We ran r²SCAN+rVV10 on Rb<sub>4</sub>Np<sub>3</sub>ZrS<sub>8</sub> in R-3m and found that its DOS at the Fermi level (SOC included) is 0.22 per eV per atom. When CeAuI<sub>6</sub> in P-1 is calculated with r²SCAN+rVV10, the DOS at the Fermi level (SOC included) is 0.36 per eV per atom. We ran DFT (r2SCAN) on La<sub>6</sub>Pt<sub>4</sub>Sn in Cmcm and found that its DOS at the Fermi level (SOC included) is 0.59 per eV per atom. When Hf<sub>2</sub>CuZn in Amm2 is calculated with DFT (r2SCAN), the DOS at the Fermi level (SOC included) is 0.89 per eV per atom and the cohesive energy with SOC is 4.51 eV atom⁻¹. When VCo3Pt12 in P4/mmm is calculated with DFT (r2SCAN), the DOS at the Fermi level (SOC included) is 0.90 per eV per atom and the cohesive energy with SOC is 5.24 eV atom⁻¹. We ran DFT (r2SCAN) on In<sub>6</sub>SnBi in P4/mmm and found that its DOS at the Fermi level (SOC included) is 0.45 per eV per atom. We ran DFT (r2SCAN) on Ti2Ta2Mo in C2/m and found that its DOS at the Fermi level (SOC included) is 1.13 per eV per atom. We ran DFT (r2SCAN) on Ni<sub>3</sub>Pt<sub>2</sub>Al<sub>4</sub> in C2/m and found that its DOS at the Fermi level (SOC included) is 0.30 per eV per atom and its cohesive energy with SOC is 5.00 eV atom⁻¹.